crystal & space group & system & functional & remark & result \\
\hline
1 ML H(fcc)/Ru(0001) & - & N atom (bonded to 2 H, and to 2 Ru of the surface) of intact adsorbed NH2, coverage 0.99 per nm² & PBEsol ΔSCF on r2SCAN+rVV10 geometries & not checked against measurements; at best metastable, as a reacted form is lower; a bond of the surface opens & nitrogen 1s core-electron binding energy shift (ΔCEBE) from N bonded to 3 H in gaseous NH$_{3}$, after addition of the work function of the surface without adsorbate -2.20 eV \\
Si dangling bond (backed by two O and one Ge) near the interface of SiO2 on Ge(001) & - & 1.1 Å into the amorphous SiO2 from interface 2, total charge 0, reaction: Si• + HF → Si-F + H & RPBE & one path at one site in one model; the released atom ends up bonded, not free; not checked against measurements & forward activation energy 0.04 eV \\
gaseous TaO2(OH) & - & name: hydroxodioxotantalum & binary-encounter-Bethe (BEB) theory on Hartree-Fock orbitals with an ωB97M-V threshold & not checked against measurements; Hartree-Fock's electronic state may differ from DFT's & peak electron-impact TICS 8.66 Å²; electron energy at which the ionization cross section peaks 92 eV \\
SiCl$_{4}$/monolayer WS$_{2}$, freestanding & - & coverage 0.72 per nm², intact & RPBE-D3//r2SCAN+rVV10 & not checked against measurements & E$_{ad}$ (negative values indicate attraction to the surface) -0.44 eV \\
the gas-phase dissociative ionization e⁻ + RhFCl → RhF⁺ + Cl + 2 e⁻ & - & - & B2GP-PLYP-D3(BJ)//ωB97X-D3(BJ) & not checked against measurements & 0 K thermochemical threshold energy 12.63 eV \\
titanium-doped tetragonal-phase HfO$_{2}$ (P42/nmc), doping level 6.25% of cation sites & - & clamped to the polar phase's (111) plane at 0% biaxial strain, in its own lowest orientation, one quasi-random Hf30Ti2O64 cell & r2SCAN+rVV10 & not checked against measurements; the tetragonal cell is distorted, and is tetragonal only on average & mean optical dielectric constant 4.80 \\
indium zinc oxide (amorphous, 1 In per 5 Zn) & - & O atom (bonded to 4 Zn at 1.92 to 2.09 Å), defect-free, quenched sample 1 & r2SCAN with semicore states & such values missed their lab check; a learned potential made the glass; the sign means little, as η is near 1 & C_Q (e²qQ/h) of ¹⁷O 1.57 MHz \\
exit-channel complex of the gas-phase TiCl$_{4}$ + Zn(C$_{2}$H$_{5}$)$_{2}$ → Ti(C$_{2}$H$_{5}$)Cl$_{3}$ + Zn(C$_{2}$H$_{5}$)Cl ligand exchange & - & singlet & r2SCAN-D4//ωB97X-D3(BJ) & not checked against measurements & enthalpy minus the summed enthalpies of the isolated reactants, all at 298 K -54.0 kJ/mol \\
bare W(110) & - & reaction TaCl5 → TaCl5* (between the inhibitors) at a full inhibitor layer of (dimethylamino)trimethylsilane (bound by SiMe3(NMe2) → SiC5H14N* + ½ H2; 2.0 per nm²), 1.48 nm² cell, gas at 10 Pa & transition-state theory on r2SCAN+rVV10 & not checked against measurements; from a constrained structure, not a true saddle; the inhibitors move aside, over an unknown barrier; the top may be a constrained point on the way into the layer; with estimated vibrations & base-10 logarithm of the Arrhenius A factor for reaction from the adsorbed precursor state in s⁻¹ at 400 °C 13.6; lg(k/s⁻¹) for the reaction starting from the adsorbed state, 400 °C 10.7 \\
gas-phase dissociative ionization e⁻ + GeF4(SMe2) → GeF3(SMe2) + F⁺ + 2 e⁻ & - & - & r2SCAN-D4//ωB97X-D3(BJ) & not checked against measurements & 0 K thermochemical threshold energy 22.47 eV \\
gas-phase reaction HF + Si(OSiH3)3 → H + SiF(OSiH3)3 & - & second reactant: a molecular model of an E′ centre, which is a threefold Si with an unpaired electron; surface modeled: silica & PBE0-D3(BJ)//ωB97X-D3(BJ) & not checked against measurements & ΔH‡ (298 K, doublet path, vs. separated reactants) 47.4 kJ/mol \\
La-substituted wurtzite Al$_{0.83}$Sc$_{0.17}$N (16.7% cation-site substitution) & - & stress-free, one quasi-random Al32Sc8La8N48 cell & HSE06 & the same calculation in r2SCAN+rVV10 missed its lab check & square of the thickness-mode electromechanical coupling factor k$_{t}$ 10.5 % \\
hydroxylated α-Al$_{2}$O$_{3}$(0001) (15.3 bridging OH/nm²) & - & band of the O-H stretch of hydrogen-bonded OH bonded to two Al (the 3rd highest in wavenumber of 4 such; one mode per cell) at the reacting site before the step O-H* + O-MoF5* → (O)2MoF4* + HF (earlier: MoF6 binds at O-H and loses F as HF), 1.4 nm² cell & PBEsol & not checked against measurements; rough, from few k-points & in-plane IR intensity per cell (x + y) 720 km/mol \\
dissociation of adsorbed Ta(NH$_{3}$)F$_{3}$ to adsorbed TaF$_{3}$ and NH$_{3}$ on N-terminated ε-TaN(10-11) & - & - & harmonic transition-state theory on optB88-vdW//rev-vdW-DF2 & the same calculation in rev-vdW-DF2 missed its lab check on barriers & log10(k$_{f}$/s⁻¹) at 200 °C 9.4; log10(k$_{f}$/s⁻¹) at 300 °C 10.0; log10(k$_{f}$/s⁻¹) at 400 °C 10.5; log10 of the reverse rate constant in s⁻¹ at 300 °C, per site at unit coverages 3.8 \\
dangling bond on an As atom back-bonded to one As, one Ga and one In, near the interface between Al$_{2}$O$_{3}$ and In$_{0.5}$Ga$_{0.5}$As(001) terminated by As & - & 1.4 Å into the In0.5Ga0.5As from interface 2, the lower As-terminated (001) face of In0.5Ga0.5As against Al2O3, total charge 0, reaction: among the atoms of As• + H2O, a step that breaks O-H and forms As-H & r2SCAN+rVV10 & one path at one site in one model; a more direct path may be much lower; not checked against measurements & reverse reaction barrier 0.31 eV \\
the product complex of the gas-phase silylation Cu(acac)2 + SiH4 → Cu(SiH3)(acac) + Hacac & - & doublet; Hacac: acetylacetone (enol), acac: acetylacetonate & PBE0-D3(BJ)//ωB97X-D3(BJ) & not checked against measurements & enthalpy minus the summed enthalpies of the isolated reactants, all at 298 K 59.7 kJ/mol \\
activated complex in the gas-phase protolytic reaction between MoCl$_{4}$ and N$_{2}$H$_{4}$ that yields Mo(NH$_{2}$NH)Cl$_{3}$ and HCl & - & triplet path & ωB97X-D3(BJ) & - & length of the Mo-Cl bond being cleaved 2.67 Å; Mayer bond order (MBO) of the Mo–Cl bond being broken 0.42; length of the H-N bond being cleaved 1.68 Å; Mayer bond order (MBO) of the H–N bond being broken 0.10; forming Mo–N bond length 2.04 Å; MBO of the forming Mo–N bond 1.30 \\
B-doped wurtzite AlN with B on 25% of cation sites, filling adjacent (0001) planes one after another & - & stress-free, Al36B12N48 cell, uniform polarization reversal through the layered hexagonal structure & HSE06 on r2SCAN+rVV10 geometries & - & computed band gap (at the transition state) 4.25 eV \\
H atom transfer from adsorbed CH$_{3}$NH$_{2}$ to the Si-terminated NbSi$_{2}$(10-12) surface, leaving CH$_{2}$NH$_{2}$* & - & - & r2SCAN+rVV10//rev-vdW-DF2 & not checked against measurements; the surface itself rearranges & Δ$_{r}$E for separately adsorbed species -0.27 eV \\
alpha-quartz SiO$_{2}$ & No. 154 & (B$_{\mathrm{Si}}$ + Mg$_{\mathrm{Si}}$) complex, charge 0, spin 1/2, about C1 symmetry, nucleus: Si with 4 O at 1.59 to 1.72 Å, 2.43 Å from the atom with the most spin & HSE06 & the isotropic part lacks core polarization & ²⁹Si isotropic hyperfine coupling constant 12.2 MHz; ²⁹Si dipolar hyperfine coupling T (A∥ = a$_{iso}$ + 2T) -0.65 MHz \\
clean monoclinic ZrO$_{2}$(-111) slab & - & surface Zr atom (bonded to 6 O, and to N of the adsorbate; 0.9 Å below the adsorbate-free surface's top heavy atom; one of 2 alike) beside intact adsorbed HfCp(NMe2)3, coverage 0.75 per nm² & r2SCAN+rVV10 & - & shortest Zr–O bond 2.08 Å; longest Zr–O bond 2.28 Å; bond length between surface Zr and adsorbate N 2.33 Å \\
bare TiN(100) versus amorphous Al2O3 with 7.2 OH per nm² & - & initial uptake of Mo(C6H6)2 after the inhibitor aniline (100 Pa; a full layer wherever it stays), precursor at 10 Pa & transition-state theory on optB88-vdW//r2SCAN+rVV10 (no better than guessing on published processes) & r2SCAN+rVV10 missed its lab check on sticking probabilities; first steps on ideal surfaces, not a film's selectivity; one patch of a glass that a learned potential made; the slab has a lower form; this approach missed its lab check on selectivity; uptake on TiN(100) is rough & log10 of the uptake rate on TiN(100) over that on Al$_{2}$O$_{3}$ at 150 °C -34.3 \\
Cs interstitial in a-Si$_{3}$N$_{4}$ & - & charge +1, mean over cells' lowest sites & r2SCAN & a learned potential made the glass; the guest binds to a flaw of the glass in some cells & Bader partial charge of cesium 0.76 e; net magnetic moment (spin) 0 Bohr magnetons \\
gaseous TaF5(NMe3) & - & name: pentafluoro(trimethylamine)tantalum & r2SCAN-D4//ωB97X-D3(BJ) & not checked against measurements & first vertical ionization energy 10.89 eV; IE_ad (cation made up of loosely associated fragments) 8.55 eV; AEA 0.22 eV; anion vertical detachment energy 0.93 eV \\